Q: What does RPBE on rescaled r²SCAN geometries give for a freestanding (100) thin film (t = 1.29 nm) of nickel monoaluminide (NiAl) [Pm-3m] (9-atomic-layer slab, Al termination on both surfaces, ordered N overlayer adsorbed on the upper one at a coverage of 6.1 atoms/nm²)?
A: The DOS at E_F per conductor atom is 0.522 states/(eV atom).

Task: estimate the RPBE on rescaled r²SCAN geometries result for a freestanding (111) thin film (t = 3.08 nm) of rhodium (Rh) [Fm-3m] (14 ML thick) (remark: functionals differ widely on its moments).
Answer: DOS at E_F 1.49 states/(eV atom)